{"formula": "H-terminated Si(100)-(2×1) (one H per dimer atom)", "case": "etch step (*Si)2(*SiH)Si• + SF4(g) → (*Si)2(*SiH)SiF + SF3(g) (the dangling bond taking F from SF4), cell area 1.18 nm²", "xc": "rev-vdW-DF2//r2SCAN+rVV10", "remark": "not checked against measurements; a structure isn't fully relaxed", "reaction energy ΔE_r (free reactants → free products) [eV]": -1.73, "desorption energy of the gas-phase product [eV]": 0.31}
{"formula": "Langmuir–Hinshelwood step H₂* + O* → OH* + H* on Al/Ru-terminated RuAl(110)", "xc": "r2SCAN+rVV10//rev-vdW-DF2", "remark": "not checked against measurements; the slab's lower magnetic state isn't used", "reaction energy for separately adsorbed reactants and products [eV]": 0.14}
{"formula": "reaction CO* → C* + O* on Ru/Si-terminated CsCl-type RuSi(110) precovered with 6.2 CO per nm²", "case": "supercell area of 0.97 nm²", "xc": "RPBE//rev-vdW-DF2", "remark": "not checked against measurements", "reaction energy for separately adsorbed reactants and products [eV]": 0.78}
{"formula": "otherwise bare InAs(110)", "case": "reaction PH2* + H* → PH* + H2(g) (elimination from an adsorbed fragment; the group's H leaves with the other site's H, and its P atom bonds to that site) at two bonded surface atoms (In-PH2 and As-H), 1.57 nm² supercell", "xc": "RPBE//r2SCAN+rVV10", "remark": "not checked against measurements; the surface rearranged as it relaxed", "reaction energy including product desorption [eV]": 0.57, "ΔE_r to the adsorbed product state, prior to desorption [eV]": 0.63, "desorption energy of the gaseous product [eV]": -0.06}
{"formula": "CH₃OH* dissociation to CH₃O* + H* over Si-terminated HfSi(210) (lattice constants b < c < a)", "xc": "RPBE//rev-vdW-DF2", "remark": "not checked against measurements", "reaction energy for separately adsorbed reactants and products [eV]": -0.60}
{"formula": "otherwise clean Ge(001)-2×1 with an in-plane strain of −1.5%", "case": "reaction BH2* → BH* + H* (decomposition of an adsorbed fragment; the group's H moves to a surface Ge atom that is three or more bonds from its site, and its B atom bonds to a surface Ge atom that is two bonds from its site) at the two atoms of one dimer (Ge-BH2 and Ge-H), 2.48 nm² supercell", "xc": "HSE06-D3(BJ)//r2SCAN+rVV10", "remark": "not checked against measurements; a state with two lone dangling bonds may have a lower, spin-polarized form; the surface rearranged as it relaxed", "reaction energy [eV]": 0.58}
{"formula": "CC(O)CCHO* + O* → CC(O)CCO* + OH* on Ir(100)", "xc": "optB88-vdW//rev-vdW-DF2", "remark": "not checked against measurements", "reaction energy for separately adsorbed reactants and products [eV]": 0.15}
{"formula": "elimination of the cyclopentadienyl ligand from surface-bound Al(N(CH₃)₂)2(cyclopentadienyl), leaving Al(N(CH₃)₂)2* and cyclopentadienyl* on the Al-terminated (101̄1) face of Ni₂Al₃", "xc": "rev-vdW-DF2", "remark": "this method puts whole depositions too far uphill; an adsorbate's ring lies on the surface, and has nearly left its metal", "reaction energy for separately adsorbed reactants and products [eV]": -0.34}
{"formula": "clean (001) face of ZrO₂ in the monoclinic phase", "case": "etch step HF(g) → F (on 1 Zr) + H (on 1 O), with the surface's Zr-O formed, and Zr-O parted (HF splitting its H-F bond, starting over Zr and O), cell area 1.07 nm²", "xc": "HSE06-D3(BJ)//r2SCAN+rVV10", "remark": "not checked against measurements; the surface is metastable, as it has a lower form", "reaction energy ΔE_r (product relative to isolated reactants) [eV]": -3.05}
{"formula": "PF₃* → PF₂* + F* on the Si-terminated Mo₅Si₃(110) surface", "xc": "rev-vdW-DF2", "remark": "not checked against measurements", "reaction energy for separately adsorbed reactants and products [eV]": -1.05}
{"formula": "W(110) with 0.9 F/nm² on the terrace", "case": "etch step *WOF + *F → WOF2(g) (the W is an adatom, and takes F from the terrace), 1.13 nm² supercell", "xc": "rev-vdW-DF2//r2SCAN+rVV10", "remark": "not checked against measurements", "reaction energy with the products still adsorbed [eV]": 0.33}
{"formula": "otherwise clean AlAs(110)", "case": "reaction PH2* → PH* + H* (decomposition of an adsorbed fragment; the group's H moves to a surface Al atom that is two bonds from its site, and its P atom bonds to a surface As atom that is three or more bonds from its site) at two bonded surface atoms (Al-PH2 and As-H), 1.36 nm² cell", "xc": "rev-vdW-DF2//r2SCAN+rVV10", "remark": "not checked against measurements", "reaction energy [eV]": 0.60, "reaction energy (to the product, at the best site found) [eV]": 0.36}